Computed values

Crystal; Space group; Functional; AFQMC cohesive energy [eV/atom]; Relative correlation contribution to the cohesive energy [%]
Be3WN4; Pmc2_1; AFQMC on cohesion (with the RPA's size correction); 5.59; 45
ZnSnN2; Pmc2_1; AFQMC on cohesion (with the RPA's size correction); 3.75; 57
Li4CaSeI4; P3m1; AFQMC on cohesion (with the RPA's size correction); 3.22; 28
MgB2O4; C2/c; AFQMC on cohesion (with the RPA's size correction); 6.31; 28